First-principles data

At the r2SCAN+rVV10//rev-vdW-DF2 level, OH adsorbed on the Rh(111) surface with 1.3 preadsorbed acetylacetonate ligands per nm² (1.57 nm² cell, acac: acetylacetonate) (remark: the same calculation in rev-vdW-DF2 missed its lab check on clean surfaces; the slab's lower magnetic state isn't used) shows a reaction energy of formation from gaseous H₂O and gaseous H₂ of -0.28 eV. According to r2SCAN+rVV10, the etch step (*As)2(*AsBr)GaBr → the surface without it + GaBr(g) (GaBr leaving; once the site has reacted with 1 Br2) on clean (110) facet of GaAs (periodic slab with a lateral area of 1.35 nm²) (remark: a structure isn't fully relaxed; it's only for a move to another site; the saddle may be that of another motion) has a ΔZPE for the barrier (transition state minus initial state) of -0.05 eV. At the r2SCAN+rVV10//rev-vdW-DF2 level, CH₃CH(CH₃)OH adsorbed on Ru(0001) precovered with 1.3 cod per nm² (1.59 nm² cell, cod: 1,5-cyclooctadiene) (remark: the same calculation in rev-vdW-DF2 missed its lab check on clean surfaces; the clean surface's cell may differ in width) shows a change in E_ads with respect to the pristine surface (positive = less strongly bound) of 0.19 eV. According to G0W0@ωB97X-D3(BJ)//ωB97X-D3(BJ), gaseous SiF3(NiPr2) (name: (diisopropylamino)trifluorosilane) has an electron binding energy of occupied level 7, numbered downward from the highest with degenerate levels taken together of 14.7 eV, an electron binding energy of occupied level 8, numbered downward from the highest with degenerate levels taken together of 15.0 eV, an electron binding energy of occupied level 9, numbered downward from the highest with degenerate levels taken together of 15.2 eV, an electron binding energy of occupied level 10, numbered downward from the highest with degenerate levels taken together of 15.3 eV, an electron binding energy of occupied level 11, numbered downward from the highest with degenerate levels taken together of 15.4 eV and an electron binding energy of occupied level 12, numbered downward from the highest with degenerate levels taken together of 15.5 eV. According to LAK on r2SCAN geometries, an O atom (neighbours Ga at 1.78 Å (which has 3 O), In at 2.05 Å (5 O), In at 2.14 Å (6 O); 3.09 Å from the defect) at an O vacancy (charge +1; the missing O was bonded to 3 Ga; nearest metals Ga at 1.9 Å, Ga at 2.0 Å, Ga at 2.4 Å, Ga at 2.9 Å and In at 3.7 Å) in amorphous In-Ga oxide (In:Ga = 1:5) (remark: a learned potential made the glass; this form is never the stable one in HSE06) has a s-projected atomic spin population (PAW sphere) of 0.003 electrons and an on-site p spin magnetisation within the PAW radius of 0.045 electrons. At the LAK on r2SCAN geometries level, an O atom (bonded to 2 Ga and 1 Zn; 2.71 Å from the defect) at an O vacancy holding one H (charge +1; as H on metal; the missing O was bonded to 3 Ga; nearest metals Ga at 1.6 Å, Ga at 1.9 Å, Ga at 2.3 Å, Ga at 3.2 Å and Ga at 3.6 Å) in non-crystalline Ga-Zn oxide of metal composition Ga:Zn = 5:1 (remark: such values missed their lab check; a learned potential made the glass; includes a lasting rearrangement of the glass) shows an electric quadrupole coupling constant C_Q of the O-17 nucleus of 5.79 MHz. At the r2SCAN meta-GGA level, a Zn atom (neighbours O at 2.01, 2.07 and 2.21 Å; H at 1.63 and 1.79 Å; nearest metal Ga at 2.95 Å; 1.63 Å from the defect) at an O vacancy holding two H (charge 0; as two H on metals; the missing O was bonded to 2 Ga and 2 Zn; nearest metals Zn at 1.7 Å, Ga at 2.0 Å, Ga at 2.2 Å, Zn at 2.4 Å and Zn at 3.5 Å) in non-crystalline Ga-Zn oxide of metal composition Ga:Zn = 2:1 (remark: such values missed their lab check; a learned potential made the glass) shows a ⁶⁷Zn quadrupolar coupling constant C_Q of 8.0 MHz and a η (EFG) of 0.60. According to DD-PBE0 on HSE06 geometries, a gallium–oxygen defect pair (Ga_In–Oᵢ) in bixbyite indium oxide (space group Ia3̄, no. 206) (charge +1, spin 1/2, on the In site with 6 O at a mean 2.19 Å, about C1 symmetry, nucleus: In with 6 O at 2.13 to 2.24 Å, 4.7 Å from the atom with the most spin) has a quadrupolar coupling constant C_Q of ¹¹⁵In of -88.6 MHz and a N↑ − N↓ in the atom's Voronoi cell of 0.001 electrons. According to r2SCAN+rVV10//rev-vdW-DF2, the reaction AlH3(N(CH3)3)* → AlH3* + N(CH3)3* on Al/Cu-terminated θ-CuAl2(101) (remark: this method puts whole depositions too far uphill; a bond is so stretched that an adsorbate may be little more than its pieces) has a reaction energy with each species adsorbed separately of -0.08 eV. At the r2SCAN meta-GGA level, oxygen-vacancy–hydrogen complex near the interface of an amorphous HfO₂ film on amorphous Al₂O₃ (depth in a-HfO₂ = 1.9 Å, relative to interface 1) (remark: one site in one model; the same calculation in HSE06 missed its lab check) shows a +1/-1 trap level above the valence band edge of amorphous HfO₂ of 3.48 eV. According to HISS, a chromium dopant on an aluminum site (CrAl) in w-aluminum nitride (overall spin moment 3 μB when the defect charge is 0, 4 μB when it is -1) (remark: such values missed their lab check) has a photoluminescence linewidth at 0 K for recombination of a conduction-band electron with the defect in charge state 0 of 0.64 eV and a PL band width W(0 K) for hole capture by the -1 state of 0.63 eV. At the r2SCAN ΔSCF on r2SCAN+rVV10 geometries level, a Sb atom (in ClHSSb; bonded to Cl and S, and to O of the surface) of the adsorbed product of the step O-SbCl2* + H2S → O-SbCl(SH)* + HCl (earlier: SbCl3 binds at O-H and loses Cl as HCl) on α-cristobalite SiO2(101) with 4.9 single silanols per nm² (coverage 0.61 per nm²) (remark: its lab check passed, but had no case like this; its calibration, in a metal, may not carry over; the product may have lower forms; less sure, as electrons probably drifted into a level that the hole pulls down) shows a Sb 3d5/2 core ionization energy (relative to the vacuum level of the surface with no adsorbate, calibrated using one experimental peak) of 536.41 eV.